First-principles data

r²SCAN predicts that an O atom (bonded to 2 In, 1 Ga and 1 Zn; to 1 In, 1 Ga and 2 Zn without the defect; 3.09 Å from the defect) at an O vacancy holding one H (charge -1; as H on metal; the missing O was bonded to 1 In and 2 Zn; nearest metals Zn at 1.2 Å, In at 1.9 Å, Zn at 2.1 Å, Ga at 3.1 Å and Zn at 3.7 Å) in low-density non-crystalline InGaZnO4 (mass density 5.53 g/cm³) (remark: such values missed their lab check; a learned potential made the glass; metals trap two of the electrons, and in HSE06 such forms are almost never as stable as charge +1; includes a lasting rearrangement of the glass) has a ¹⁷O QCC (C_Q) of -3.82 MHz and an EFG asymmetry parameter η of 0.38.